monoclinic Cd3HgZnSe5 (Cc, monoclinic) by r2SCAN meta-GGA -> mh* (harmonic average over directions) 0.194 m_e, E − E(Cm order, 33% unlike pairs) -3.974 meV/atom
orthorhombic B3P2As (Cmc21, orthorhombic) by GFN1-xTB (tight binding) -> mh* (harmonic average over directions) 0.281 m_e, Hill shear modulus 135.0 GPa, isotropic Young's modulus in the Voigt–Reuss–Hill (VRH) scheme 315.7 GPa, Voigt-Reuss-Hill Poisson ratio ν_VRH 0.169, estimated Vickers hardness (empirical correlation) 20.38 GPa
orthorhombic Pb2SnTiO6 (Pmm2, orthorhombic), (001) biaxial strain, ε = +0.8% by DFT-LDA (remark: doubtful) -> mh* (harmonic average over directions) 0.628 m_e
cubic MgZnSc4O8 (F-43m, cubic) by GGA-PBE -> mh* (harmonic average over directions) 1.078 m_e, Hill shear modulus 74.29 GPa, isotropic Young's modulus in the Voigt–Reuss–Hill (VRH) scheme 190.5 GPa, single-crystal elastic constant C11 221.0 GPa, single-crystal elastic constant C12 108.4 GPa
rhombohedral LaYAl2O6 (R32, rhombohedral), -1.2% strain applied along the [0001] axis by revPBE -> mh* (harmonic average over directions) 0.985 m_e
tetragonal Cs2Pb2Cl3Br3 (P-4m2, tetragonal) by PBE+D3 -> mh* (harmonic average over directions) 0.144 m_e
monoclinic Zn2InAl3O8 (Cm, monoclinic) by PBEsol+D3(BJ) (remark: doubtful) -> mh* (harmonic average over directions) 2.177 m_e
monoclinic Ga10P8SbAs (Pm, monoclinic) by GGA-PBE (remark: doubtful: the gap is so narrow that the bands may be inverted) -> mh* (harmonic average over directions) 0.167 m_e
rhombohedral Y2AlInN4 (R3m, rhombohedral) by GGA-PBEsol -> mh* (harmonic average over directions) 0.613 m_e, Hill shear modulus 94.18 GPa, isotropic Young's modulus in the Voigt–Reuss–Hill (VRH) scheme 241.2 GPa, single-crystal elastic constant C11 316.3 GPa, single-crystal elastic constant C12 134.1 GPa
hexagonal GaB5N3As3 (P-6m2, hexagonal) by rev-vdW-DF2 (remark: doubtful: the gap is so narrow that the bands may be inverted) -> mh* (harmonic average over directions) 0.183 m_e
AsI3 (R-3) by PBEsol+D3 -> mh* (harmonic average over directions) 1.165 m_e
cubic perovskite lanthanum aluminate, +3% strain applied along the [110] axis by PBE+D4 -> mh* (harmonic average over directions) 0.925 m_e, E_strain 9.625 meV/atom, σ_uniaxial (tensile > 0) 9.573 GPa
monoclinic InGaSTe (Pm, monoclinic), (001) biaxial strain, ε = +1.6% by AM05 -> mh* (harmonic average over directions) 1.191 m_e
tetragonal gallium phosphate (I-4, tetragonal) by DFT-LDA (remark: doubtful) -> mh* (harmonic average over directions) 3.755 m_e
orthorhombic ordered AlP0.4As0.6 (Imm2, orthorhombic) by r2SCAN meta-GGA -> mh* (harmonic average over directions) 0.355 m_e
tetragonal lithium disilicate (I41/a, tetragonal) by GGA-PBE (remark: doubtful) -> mh* (harmonic average over directions) 1.808 m_e
HfTi3O8 (Cm), -2.25% biaxial strain in the (001) plane, other dimensions held by GGA-PBE -> mh* (harmonic average over directions) 1.378 m_e, mean biaxial stress (tension positive) -10.01 GPa
cubic perovskite cesium calcium fluoride, (001) biaxial strain, ε = +1% by GGA-PBE (remark: doubtful) -> mh* (harmonic average over directions) 3.663 m_e
tetragonal ordered Zr0.5Ti0.5O2 (P-4m2, tetragonal), P = 5 GPa by GGA-PBE (remark: doubtful) -> mh* (harmonic average over directions) 1.154 m_e
tetragonal BaFCl (P4/nmm, tetragonal), (100) biaxial strain, ε = -0.5% by GLLB-SC -> mh* (harmonic average over directions) 1.855 m_e
rhombohedral Cu2Cd3P10 (R3m, rhombohedral), -1% strain applied along the [1-100] axis by GGA-PBEsol -> mh* (harmonic average over directions) 0.309 m_e, E_strain 0.780 meV/atom, σ_uniaxial (tensile > 0) -1.282 GPa
triclinic In2Ga3AlAs6 (P1, triclinic), (001) biaxial strain, ε = -1.2% by r2SCAN meta-GGA -> mh* (harmonic average over directions) 0.148 m_e, E_strain 3.731 meV/atom, mean biaxial stress (tension positive) -1.977 GPa
rhombohedral MgCdSSe (R3m, rhombohedral), uniaxial ε_[11-20] = +2.25%, ε⊥ = 0 by GGA-PBEsol -> mh* (harmonic average over directions) 0.405 m_e, E_strain 2.948 meV/atom, σ_uniaxial (tensile > 0) 1.799 GPa
karrooite (MgTi2O5) (Cmcm), +2% biaxial strain in the (100) plane by GGA-PBEsol (remark: doubtful) -> mh* (harmonic average over directions) 1.797 m_e